Relaxed structures from a DFT study of the etch step (*Ge)GeBr3 + Br(g) → *Ge• + GeBr4(g) (Br• breaking the last Ge-Ge back bond; once the site has reacted with 2 HBr) on Ge(111), with one H on each top Ge atom

They can include metastable forms and reference structures, such as a clean host or a free molecule. Learned potentials proposed many of the starting structures, and made any amorphous part.

A slab (Br4Ge54H19), relaxed in r2SCAN+rVV10 with the first 27 atoms held:
77
Lattice="11.9997 0 0 -5.9999 10.3921 0 0 0 27.5" pbc="T T F"
H 0 0 6
H 4 0 6
H 8 0 6
H -2 3.464 6
H 2 3.464 6
H 6 3.464 6
H -4 6.928 6
H 0 6.928 6
H 4 6.928 6
Ge 0 0 7.541
Ge 4 0 7.541
Ge 8 0 7.541
Ge -2 3.464 7.541
Ge 2 3.464 7.541
Ge 6 3.464 7.541
Ge -4 6.928 7.541
Ge 0 6.928 7.541
Ge 4 6.928 7.541
Ge 0 2.309 8.358
Ge 4 2.309 8.358
Ge 8 2.309 8.358
Ge -2 5.773 8.358
Ge 2 5.773 8.358
Ge 6 5.773 8.358
Ge -4 9.237 8.358
Ge 0 9.237 8.358
Ge 4 9.237 8.358
Ge 0.03 2.309 10.786
Ge 4.013 2.308 10.764
Ge 8.018 2.326 10.758
Ge -2.006 5.789 10.802
Ge 2.006 5.774 10.818
Ge 5.975 5.789 10.8
Ge -3.977 9.225 10.775
Ge 0.05 9.207 10.835
Ge 4.016 9.226 10.811
Ge 6.01 1.157 11.547
Ge 2.034 1.131 11.584
Ge 9.998 1.17 11.552
Ge -0.015 4.623 11.61
Ge 3.984 4.595 11.634
Ge 7.972 4.626 11.585
Ge 6.03 8.105 11.633
Ge -1.993 8.108 11.671
Ge 2.067 8.051 11.799
Ge 5.837 1.153 13.933
Ge 1.966 1.145 14.001
Ge 9.951 1.193 13.951
Ge -0.06 4.617 14.037
Ge 7.92 4.612 13.998
Ge 3.896 4.525 14.073
Ge -2.095 8.107 14.134
Ge 6.009 8.194 14.073
H 4.668 7.545 14.431
Ge 1.833 8.202 14.375
H 3.808 5.984 14.534
Ge -0.063 0.113 14.799
Ge 7.879 0.223 14.802
Ge 1.888 3.393 14.818
Ge 5.92 3.43 14.812
Ge 9.914 3.478 14.793
Ge -0.169 6.89 14.925
Ge 7.887 6.893 14.89
Ge -2.262 10.361 15.221
H -0.091 0.325 16.306
H 7.942 0.475 16.312
H 4.548 0.671 16.323
H 1.822 3.185 16.33
H 5.982 3.376 16.348
H 9.921 3.441 16.331
H 7.859 6.676 16.402
H -0.277 6.75 16.448
Ge 2.827 7.643 16.697
Br -3.573 9.424 17.145
Br 2.72 5.479 17.543
Br 4.899 8.325 17.494
Br 1.26 8.742 18.052

A slab (Br4Ge54H19), relaxed in r2SCAN+rVV10 with the first 27 atoms held:
77
Lattice="11.9997 0 0 -5.9999 10.3921 0 0 0 27.5" pbc="T T F"
H 0 0 6
H 4 0 6
H 8 0 6
H -2 3.464 6
H 2 3.464 6
H 6 3.464 6
H -4 6.928 6
H 0 6.928 6
H 4 6.928 6
Ge 0 0 7.541
Ge 4 0 7.541
Ge 8 0 7.541
Ge -2 3.464 7.541
Ge 2 3.464 7.541
Ge 6 3.464 7.541
Ge -4 6.928 7.541
Ge 0 6.928 7.541
Ge 4 6.928 7.541
Ge 0 2.309 8.358
Ge 4 2.309 8.358
Ge 8 2.309 8.358
Ge -2 5.773 8.358
Ge 2 5.773 8.358
Ge 6 5.773 8.358
Ge -4 9.237 8.358
Ge 0 9.237 8.358
Ge 4 9.237 8.358
Ge -0.009 2.319 10.813
Ge 3.985 2.308 10.76
Ge 8.006 2.305 10.79
Ge -1.976 5.76 10.8
Ge 2.002 5.775 10.816
Ge 6.018 5.782 10.761
Ge 0.063 9.211 10.827
Ge 4.008 9.244 10.816
Ge -3.974 9.28 10.767
Ge -1.994 8.094 11.549
Ge 6.039 8.1 11.53
Ge 5.978 1.156 11.558
Ge 4.005 4.613 11.559
Ge 7.986 4.625 11.593
Ge 1.988 1.188 11.662
Ge 9.993 1.162 11.669
Ge 0.016 4.615 11.705
Ge 2.073 8.047 11.804
Ge 3.782 4.397 13.927
Ge -2.075 8.098 13.946
Ge 6.018 8.092 13.921
Ge 5.91 1.212 13.96
Ge 7.928 4.616 14.01
Ge 1.943 1.124 14.122
Ge 9.97 1.164 14.124
Ge -0.039 4.62 14.184
H 4.729 7.315 14.235
Ge 1.88 8.158 14.39
H 3.521 5.83 14.461
Ge 5.865 3.512 14.78
Ge 7.956 6.93 14.775
Ge -2.028 10.38 14.81
Ge 7.872 0.163 14.881
Ge 9.892 3.487 14.885
Ge -0.186 6.948 14.908
Ge 5.941 10.316 14.866
Ge 1.746 3.299 15.256
H 5.909 3.389 16.309
H 2.707 3.824 16.331
H -3.947 6.995 16.305
H -1.951 10.327 16.345
H 7.724 0.387 16.386
H 9.716 3.541 16.404
H -0.473 7.009 16.409
H 5.988 10.096 16.373
Ge 3.147 7.461 16.618
Br 5.168 6.323 16.987
Br 0.358 2.469 17.181
Br 1.727 6.142 17.916
Br 3.523 9.342 17.954

A slab (Br4Ge54H19), relaxed in r2SCAN+rVV10 with the first 27 atoms held:
77
Lattice="11.9997 0 0 -5.9999 10.3921 0 0 0 30" pbc="T T F"
H 0 0 6
H 4 0 6
H 8 0 6
H -2 3.464 6
H 2 3.464 6
H 6 3.464 6
H -4 6.928 6
H 0 6.928 6
H 4 6.928 6
Ge 0 0 7.541
Ge 4 0 7.541
Ge 8 0 7.541
Ge -2 3.464 7.541
Ge 2 3.464 7.541
Ge 6 3.464 7.541
Ge -4 6.928 7.541
Ge 0 6.928 7.541
Ge 4 6.928 7.541
Ge 0 2.309 8.358
Ge 4 2.309 8.358
Ge 8 2.309 8.358
Ge -2 5.773 8.358
Ge 2 5.773 8.358
Ge 6 5.773 8.358
Ge -4 9.237 8.358
Ge 0 9.237 8.358
Ge 4 9.237 8.358
Ge 0.03 2.309 10.786
Ge 4.013 2.308 10.764
Ge 8.018 2.326 10.758
Ge -2.006 5.789 10.802
Ge 2.006 5.774 10.818
Ge 5.975 5.789 10.8
Ge -3.977 9.225 10.775
Ge 0.05 9.207 10.835
Ge 4.016 9.226 10.811
Ge 6.01 1.157 11.547
Ge 2.034 1.131 11.585
Ge 9.998 1.17 11.552
Ge -0.015 4.623 11.61
Ge 3.984 4.596 11.634
Ge 7.972 4.626 11.585
Ge 6.03 8.105 11.634
Ge -1.993 8.108 11.671
Ge 2.067 8.051 11.799
Ge 5.837 1.153 13.933
Ge 1.966 1.145 14.002
Ge 9.951 1.194 13.951
Ge -0.06 4.617 14.037
Ge 7.92 4.612 13.998
Ge 3.896 4.525 14.073
Ge -2.095 8.106 14.134
Ge 6.009 8.194 14.073
H 4.667 7.545 14.431
Ge 1.833 8.203 14.375
H 3.809 5.984 14.534
Ge -0.063 0.113 14.799
Ge 7.879 0.223 14.802
Ge 1.889 3.393 14.818
Ge 5.92 3.429 14.812
Ge 9.915 3.478 14.793
Ge -0.168 6.89 14.926
Ge 7.887 6.893 14.89
Ge -2.262 10.361 15.221
H -0.091 0.325 16.306
H 7.942 0.475 16.312
H 4.549 0.67 16.323
H 1.822 3.185 16.331
H 5.982 3.376 16.347
H 9.921 3.442 16.331
H -0.277 6.75 16.448
H 7.859 6.676 16.402
Ge 2.826 7.643 16.697
Br -3.573 9.424 17.145
Br 2.72 5.48 17.543
Br 4.899 8.325 17.495
Br 1.26 8.743 18.052

A slab (Br4Ge54H19), relaxed in r2SCAN+rVV10 with the first 27 atoms held:
77
Lattice="11.9997 0 0 -5.9999 10.3921 0 0 0 30" pbc="T T F"
H 0 0 6
H 4 0 6
H 8 0 6
H -2 3.464 6
H 2 3.464 6
H 6 3.464 6
H -4 6.928 6
H 0 6.928 6
H 4 6.928 6
Ge 0 0 7.541
Ge 4 0 7.541
Ge 8 0 7.541
Ge -2 3.464 7.541
Ge 2 3.464 7.541
Ge 6 3.464 7.541
Ge -4 6.928 7.541
Ge 0 6.928 7.541
Ge 4 6.928 7.541
Ge 0 2.309 8.358
Ge 4 2.309 8.358
Ge 8 2.309 8.358
Ge -2 5.773 8.358
Ge 2 5.773 8.358
Ge 6 5.773 8.358
Ge -4 9.237 8.358
Ge 0 9.237 8.358
Ge 4 9.237 8.358
Ge -0.01 2.319 10.813
Ge 3.985 2.308 10.76
Ge 8.005 2.305 10.79
Ge -1.977 5.761 10.801
Ge 2.002 5.774 10.816
Ge 6.018 5.784 10.761
Ge 0.061 9.211 10.827
Ge 4.006 9.245 10.816
Ge -3.975 9.281 10.768
Ge -1.995 8.094 11.549
Ge 6.038 8.101 11.53
Ge 5.977 1.156 11.558
Ge 4.007 4.614 11.558
Ge 7.986 4.626 11.591
Ge 1.987 1.189 11.663
Ge 9.992 1.162 11.668
Ge 0.015 4.615 11.706
Ge 2.073 8.047 11.802
Ge 3.781 4.4 13.926
Ge -2.078 8.1 13.946
Ge 6.016 8.097 13.921
Ge 5.908 1.214 13.96
Ge 7.927 4.617 14.008
Ge 1.942 1.127 14.123
Ge 9.968 1.164 14.123
Ge -0.041 4.62 14.184
H 4.724 7.327 14.238
Ge 1.877 8.159 14.389
H 3.539 5.838 14.453
Ge 5.864 3.513 14.777
Ge 7.952 6.932 14.775
Ge -2.03 10.382 14.811
Ge 7.87 0.163 14.878
Ge 9.889 3.487 14.885
Ge -0.19 6.949 14.906
Ge 5.941 10.32 14.866
Ge 1.747 3.303 15.255
H 5.909 3.391 16.307
H 2.703 3.823 16.337
H -3.951 6.995 16.304
H -1.952 10.328 16.346
H 7.723 0.388 16.384
H 9.71 3.542 16.404
H -0.475 7.011 16.407
H 5.987 10.097 16.373
Ge 3.145 7.461 16.616
Br 5.163 6.321 16.984
Br 0.35 2.472 17.181
Br 1.723 6.146 17.915
Br 3.523 9.343 17.949

A slab (Ge53H19, net moment 1 μB), relaxed in r2SCAN+rVV10 with the first 27 atoms held:
72
Lattice="11.9997 0 0 -5.9999 10.3921 0 0 0 30" pbc="T T F"
H 0 0 6
H 4 0 6
H 8 0 6
H -2 3.464 6
H 2 3.464 6
H 6 3.464 6
H -4 6.928 6
H 0 6.928 6
H 4 6.928 6
Ge 0 0 7.541
Ge 4 0 7.541
Ge 8 0 7.541
Ge -2 3.464 7.541
Ge 2 3.464 7.541
Ge 6 3.464 7.541
Ge -4 6.928 7.541
Ge 0 6.928 7.541
Ge 4 6.928 7.541
Ge 0 2.309 8.358
Ge 4 2.309 8.358
Ge 8 2.309 8.358
Ge -2 5.773 8.358
Ge 2 5.773 8.358
Ge 6 5.773 8.358
Ge -4 9.237 8.358
Ge 0 9.237 8.358
Ge 4 9.237 8.358
Ge 0.002 2.308 10.793
Ge 4.005 2.308 10.791
Ge 8.003 2.31 10.795
Ge -1.999 5.77 10.795
Ge 2 5.772 10.794
Ge 5.998 5.774 10.799
Ge -3.997 9.233 10.791
Ge 0.004 9.235 10.797
Ge 4.001 9.238 10.794
Ge 2.007 1.15 11.6
Ge 6.008 1.15 11.611
Ge 10.004 1.154 11.612
Ge 0.003 4.615 11.612
Ge 3.998 4.614 11.612
Ge 8 4.618 11.612
Ge -1.993 8.078 11.611
Ge 2.014 8.074 11.626
Ge 6.002 8.086 11.612
Ge 2.016 1.145 14.034
Ge 6.015 1.148 14.049
Ge 3.971 4.53 14.046
Ge -1.987 8.072 14.049
Ge 6.062 8.151 14.046
Ge 10.008 1.161 14.052
Ge -0.002 4.608 14.052
Ge 7.991 4.623 14.052
Ge 2.015 8.074 14.063
H 3.877 5.961 14.593
H 4.776 7.518 14.593
Ge 0.027 0.038 14.834
Ge 1.981 3.421 14.834
Ge 6.004 3.453 14.84
Ge 9.992 3.468 14.834
Ge -3.989 6.93 14.84
Ge 0.022 6.915 14.837
Ge -1.984 10.382 14.827
Ge 2.022 10.379 14.837
H 0.04 0.038 16.375
H 8.01 0.014 16.379
H 1.987 3.41 16.375
H 6.01 3.444 16.381
H 9.998 3.465 16.376
H -3.978 6.928 16.381
H -0.007 6.912 16.379
H -1.992 10.387 16.369

A slab (Ge53H19, net moment 1 μB), relaxed in r2SCAN+rVV10 with the first 27 atoms held:
72
Lattice="11.9997 0 0 -5.9999 10.3921 0 0 0 27.5" pbc="T T F"
H 0 0 6
H 4 0 6
H 8 0 6
H -2 3.464 6
H 2 3.464 6
H 6 3.464 6
H -4 6.928 6
H 0 6.928 6
H 4 6.928 6
Ge 0 0 7.541
Ge 4 0 7.541
Ge 8 0 7.541
Ge -2 3.464 7.541
Ge 2 3.464 7.541
Ge 6 3.464 7.541
Ge -4 6.928 7.541
Ge 0 6.928 7.541
Ge 4 6.928 7.541
Ge 0 2.309 8.358
Ge 4 2.309 8.358
Ge 8 2.309 8.358
Ge -2 5.773 8.358
Ge 2 5.773 8.358
Ge 6 5.773 8.358
Ge -4 9.237 8.358
Ge 0 9.237 8.358
Ge 4 9.237 8.358
Ge 0.002 2.308 10.793
Ge 4.004 2.309 10.791
Ge 8.004 2.31 10.794
Ge -1.999 5.77 10.794
Ge 1.999 5.772 10.794
Ge 5.997 5.775 10.799
Ge -3.997 9.234 10.791
Ge 0.002 9.236 10.797
Ge 4 9.239 10.794
Ge 2.007 1.151 11.6
Ge 6.007 1.152 11.611
Ge 10.004 1.155 11.613
Ge 0.002 4.615 11.613
Ge 3.998 4.615 11.612
Ge 7.999 4.619 11.612
Ge -1.994 8.078 11.611
Ge 2.013 8.075 11.625
Ge 6.001 8.087 11.612
Ge 2.015 1.147 14.034
Ge 6.014 1.148 14.048
Ge 3.971 4.53 14.045
Ge -1.989 8.074 14.048
Ge 6.062 8.153 14.045
Ge 10.008 1.162 14.052
Ge -0.003 4.609 14.052
Ge 7.991 4.624 14.052
Ge 2.008 8.078 14.062
H 3.878 5.961 14.594
H 4.774 7.522 14.593
Ge 0.027 0.039 14.834
Ge 1.98 3.422 14.834
Ge 6.003 3.453 14.84
Ge 9.991 3.469 14.836
Ge -3.99 6.93 14.841
Ge 0.019 6.915 14.839
Ge -1.985 10.384 14.828
Ge 2.022 10.381 14.84
H 0.041 0.04 16.375
H 8.009 0.019 16.381
H 1.985 3.409 16.375
H 6.008 3.443 16.381
H 9.996 3.466 16.377
H -3.979 6.93 16.382
H -0.013 6.912 16.38
H -1.993 10.389 16.37
